Computed values

crystal & space group & system & theory & remark & result \\
\hline
VCr2CoRh4 & I4/mmm & at 3 GPa & DFT (PBEsol) & doubtful & density of states within about 0.2 eV of the Fermi energy 1.117 states/eV per atom; spin polarization ratio near the Fermi energy 26.88 %; largest atomic spin magnetic moment 1.349 μ_B \\
MoRh & Cmmm & on the lattice of NbRh & DFT (PBEsol) & - & density of states within about 0.2 eV of the Fermi energy 0.951 states/eV per atom; mean Fermi velocity ⟨v_F⟩ 3.274 10⁵ m/s \\
Hg2RhAl3 & R-3m & at 10 GPa & SCAN+rVV10 & - & density of states within about 0.2 eV of the Fermi energy 0.245 states/eV per atom \\
In3GaNAs3 & R3m & at 8 GPa & DFT-LDA & - & density of states within about 0.2 eV of the Fermi energy 0.129 states/eV per atom \\